Simulation summary

When MnSc$_{2}$CrN$_{4}$ [No. 5] is calculated with HSE06+D3, the magnetic moment is 0.00 μ_B/atom.
We ran r2SCAN+U on Ag$_{3}$CrO$_{4}$ [No. 38] and found that its magnetic moment is 0.12 μ_B/atom.
We ran r2SCAN meta-GGA on ThZrN$_{2}$ [No. 166] and found that its magnetic moment is 0.00 μ_B/atom.
We ran r2SCAN+U on CuFeVO$_{5}$ [No. 15] and found that its magnetic moment is 0.00 μ_B/atom.
When Na$_{4}$SrSeI$_{4}$ [No. 139] is calculated with r2SCAN meta-GGA, the magnetic moment is 0.00 μ_B/atom.
When Sm$_{2}$Pt$_{2}$Cd [No. 127] is calculated with r2SCAN meta-GGA (remark: 4f moments left out), the magnetic moment is 0.00 μ_B/atom.
We ran r2SCAN meta-GGA on Pb2O3 [Pcca] and found that its magnetic moment is 0.00 μ_B/atom.
We ran r2SCAN meta-GGA on ZrPt [No. 63] and found that its magnetic moment is 0.00 μ_B/atom.
When BaLaCuFeO$_{5}$ [No. 99] is calculated with r2SCAN+U, the magnetic moment is 0.00 μ_B/atom.
We ran r2SCAN meta-GGA on CuMnO$_{3}$ [No. 8] and found that its magnetic moment is 0.40 μ_B/atom.
When KTlMnCl$_{6}$ [No. 7] is calculated with r2SCAN+rVV10, the magnetic moment is 0.00 μ_B/atom.
We ran r2SCAN+U on LiCr$_{2}$Cl$_{6}$ [No. 5] and found that its magnetic moment is 0.78 μ_B/atom.
When CdSi$_{4}$P$_{4}$Cl$_{2}$ [No. 164] is calculated with r2SCAN+rVV10, the magnetic moment is 0.00 μ_B/atom.
When NaTiO$_{2}$ [No. 141] is calculated with r2SCAN meta-GGA, the magnetic moment is 0.00 μ_B/atom.
When HfTaCo$_{4}$ [No. 216] is calculated with r2SCAN meta-GGA, the magnetic moment is 0.80 μ_B/atom.
We ran r2SCAN+rVV10 on ZnSi(OH)$_{6}$ [No. 7] and found that its magnetic moment is 0.00 μ_B/atom.
When RbBi$_{2}$F$_{7}$ [No. 12] is calculated with r2SCAN+rVV10, the magnetic moment is 0.00 μ_B/atom.
We ran r2SCAN meta-GGA on CoPSe [No. 198] and found that its magnetic moment is 0.00 μ_B/atom.
When Mn$_{2}$Co$_{2}$RhAs [No. 164] is calculated with r2SCAN meta-GGA, the magnetic moment is 1.67 μ_B/atom.
When TiMnAs [No. 129] is calculated with r2SCAN meta-GGA, the magnetic moment is 0.63 μ_B/atom.
We ran r2SCAN+U on RbCrF$_{3}$ [No. 15] and found that its magnetic moment is 0.80 μ_B/atom.
We ran r2SCAN meta-GGA on YMgSi [No. 189] and found that its magnetic moment is 0.29 μ_B/atom.
We ran DFT (PBE) on BaIr$_{2}$Ge$_{2}$ [No. 139] and found that its magnetic moment is 0.00 μ_B/atom.
We ran r2SCAN meta-GGA on Ra2LaPaO6 [C2/m] and found that its magnetic moment is 0.00 μ_B/atom.
We ran r2SCAN+rVV10 on Cs$_{3}$TaSe$_{5}$ [No. 176] and found that its magnetic moment is 0.00 μ_B/atom.
When B$_{2}$SeS$_{2}$ [No. 11] is calculated with r2SCAN+rVV10, the magnetic moment is 0.00 μ_B/atom.
When Sr2TiVO6 [P4/mmm] is calculated with r2SCAN+U, the magnetic moment is 0.00 μ_B/atom.
When NpCoSi [Pnma] is calculated with r2SCAN meta-GGA (remark: the magnetic order is undecided), the magnetic moment is 0.98 μ_B/atom.
When KY$_{5}$Ag$_{4}$O$_{10}$ [No. 166] is calculated with r2SCAN meta-GGA, the magnetic moment is 0.00 μ_B/atom.
We ran r2SCAN meta-GGA on TaVBe$_{4}$ [No. 187] and found that its magnetic moment is 0.00 μ_B/atom.
We ran r2SCAN meta-GGA on Na$_{3}$Mn$_{4}$P$_{4}$ [No. 99] and found that its magnetic moment is 0.00 μ_B/atom.
We ran DFT (PBE) on Li$_{6}$Zn$_{2}$Si [No. 164] and found that its magnetic moment is 0.00 μ_B/atom.